At the r2SCAN+rVV10 level, Rh2 Se4 Zn1(100) in Fd-3m, cubic shows a surface energy of 0.98 J/m2. According to DFT-r2SCAN, Fe1 Ni1 Sb6(201) in Pn-3, cubic (ISPIN = 1) has a surface energy of 0.95 J/m2. According to r2SCAN+rVV10, the (100) surface of Ag3CuSi2Te6 in P-1 has a surface energy of 0.26 J/m2. At the DFT-PBEsol level, the (310) surface of Mg3Rh4Al in Im-3m shows a surface energy of 2.11 J/m2. At the DFT-r2SCAN level, Ga1 In3 O6(21-34) in R-3, rhombohedral shows a surface energy of 1.31 J/m2. At the DFT-r2SCAN level, Al1 C4 N14 Na1 O1 Si6(10-1) in P21, monoclinic shows a surface energy of 1.30 J/m2. According to DFT-r2SCAN, the (111) surface of MgCu5Cd4 in P4/mmm has a surface energy of 1.09 J/m2. At the r2SCAN+rVV10 level, Al4 Ga1 Sb5(11-20) in R3m, rhombohedral shows a surface energy of 0.75 J/m2. At the r2SCAN+rVV10 level, Au4 Cs1(10-13) in P-6m2, hexagonal shows a surface energy of 0.49 J/m2. According to DFT-r2SCAN, Ge1 I2 Sr2(60-1) in C2/m, monoclinic has a surface energy of 0.29 J/m2. At the DFT-PBEsol level, the (221) surface of Sc3GaB in Pm-3m shows a surface energy of 1.30 J/m2. According to DFT-r2SCAN, double perovskite Ca3WO6(010) has a surface energy of 1.13 J/m2.